First-principles data

ordered PbNb0.5Ta0.5O3 [P4/mmm], external pressure of 8 GPa by r2SCAN -> V/N 12.9 Å3/atom
U2Ta [I4/mmm] by HSE06 -> density of states N(E) averaged over approximately EF ± 0.2 eV 1.515 states/eV per atom, mean Fermi speed 3.078 10⁵ m/s